DFT results

[PBEsol] Au2V3S6Te in P-62m, no. 189 (remark: doubtful: the average over energy may be far from the value at the Fermi level itself, and can even change the other way): electronic DOS in a window of about ±0.4 eV centered on the Fermi energy = 0.395 states/eV per atom
[PBE] MgTi2Co2 in P4/mbm: E_f = -0.2 eV/atom
[LDA] MnFePtNi in Cmmm, no. 65, 4.5 GPa: first-shell Mn bond distance (max.) = 2.101 Å, relative volume change = -1.758 %
[PBE+U] Mg6MnNiO8 in P4/mmm: computed band gap on the k-point mesh, which may exceed the true gap (0 if below 0.1 eV) = 1.33 eV
[LDA] PbSe (lead selenide) in Cmcm, no. 63, +2.4% uniaxial deformation along [100], cell otherwise fixed (remark: without LO-TO splitting): maximum zone-center phonon frequency (no LO-TO splitting) = 146 cm-1
[PBEsol] rhombohedral scandium fluoride in R-3c, no. 167: ρ = 2.605 g/cm³, average distance from each atom to its closest neighbor = 2.013 Å, unit-cell edge length a = 5.681 Å, length of lattice vector c = 13.95 Å, average nearest-neighbor distance at the 6-coordinate Sc site = 2.013 Å [observed: density 2.62 g/cm³]
[PBE] WTiO4 in Cmmm, no. 65: unit-cell edge length a = 6.685 Å, b-axis lattice constant = 6.925 Å, length of lattice vector c = 2.875 Å, ρ = 7.378 g/cm³, average distance from each atom to its closest neighbor = 1.992 Å, minimum first-shell distance around O = 1.973 Å
[PBEsol] RbAgS in P4/nmm, no. 129, at the lattice parameters of RbNaS: average distance from each atom to its closest neighbor = 2.942 Å, average nearest-neighbor distance at the 4-coordinate Ag site = 2.711 Å
[r2SCAN+D3(BJ)-ATM] Al2O3 (aluminum oxide) in Pna21, no. 33, biaxial ε∥ = -1%, (001) plane: effective mass of electrons = 0.40 mₑ
[PBEsol] GaAl3O6 in R-3, no. 148, [0001] axis strained uniaxially by -1.5%: unit-cell edge length a = 4.859 Å, length of lattice vector c = 13.70 Å, ρ = 4.388 g/cm³, average distance from each atom to its closest neighbor = 1.861 Å, minimum first-shell distance around O = 1.839 Å, first-shell O bond distance (max.) = 2.013 Å
[PBE+D2] α-cristobalite SiO2 in P43212 (remark: doubtful: it includes the strain energy of another functional's geometry): E_f = -2.8 eV/atom [observed: formation enthalpy -909.5 kJ/mol (α-cristobalite, 298 K)]
[PBE+D3(BJ)] AuTlCl4 in C2/m, no. 12: ρ = 5.648 g/cm³, average distance from each atom to its closest neighbor = 2.645 Å, unit-cell edge length a = 11.66 Å, b-axis lattice constant = 3.917 Å, length of lattice vector c = 7.068 Å, lattice angle β of the conventional cell = 98.32 °
[PET-OMat-S (machine-learned potential)] BaCaMg4Bi4 in P2/m, no. 10: E_f = -0.5 eV/atom
[PET-MAD-S 1.6 (machine-learned potential)] Mg7Li in P-6m2, no. 187, -1.5% biaxial strain parallel to (0001), zero out-of-plane strain: strain energy per atom = 3.011 meV/atom, avg. in-plane stress (+ = tension) = -1.489 GPa
[PBE] Cu2TiWO6 in R3, no. 146: cell volume per atom = 11 Å³ per atom
[HSE06@PBE] Sn2NBr, 2D slab, uniaxial ΔL/L0 = -0.8% along the in-plane direction orthogonal to a shortest lattice vector: ionization potential (IP) = 5.7 eV
[SevenNet-0 (machine-learned potential)] MgCuO2 in P3m1, no. 156: shear modulus (VRH average) = 22.19 GPa, isotropic Young's modulus in the Voigt–Reuss–Hill (VRH) scheme = 62.35 GPa, stiffness matrix element C11 = 164.3 GPa, stiffness matrix element C12 = 116.9 GPa, stiffness matrix element C13 = 89.27 GPa, stiffness matrix element C33 = 109.6 GPa
[rVV10] Sn3PtSe8 in P-3m1, no. 164: stiffness matrix element C44 = 10.23 GPa, VRH Poisson's ratio = 0.302
[PBE] PtNi3Ga4 in R3, no. 146, biaxial ε∥ = +0.5%, (0001) plane: cell volume per atom = 14 Å³ per atom
[LDA] Mn2SSe in C2/m, -0.8% uniaxial strain along [001]: largest local spin magnetic moment μ_spin = 3.847 Bohr magnetons, hole conductivity effective mass (directional harmonic mean) = 0.213 mₑ
[revTPSS] In2Ga3AlN6 in Cm, no. 8: hole conductivity effective mass (directional harmonic mean) = 0.313 mₑ
[LDA] Al2PSb in R3m, no. 160, biaxial ε∥ = -0.5%, (0001) plane: computed Eg^dir = 0.284 eV
[PBE] CsCl in Pm-3m, -3% biaxial strain in the (110) plane: computed band-gap energy = 5.1 eV [observed: unstrained CsCl (CsCl type, Pm-3m): band gap 8.3 eV (mostly low-temperature values)]
[HSE03] chalcopyrite zinc germanium arsenide in I-42d, no. 122, biaxial ε∥ = +4.5%, (001) plane: computed band-gap energy = 0.3 eV [observed: unstrained ZnGeAs2 (chalcopyrite, I-42d): band gap 1.15 eV (at Γ)]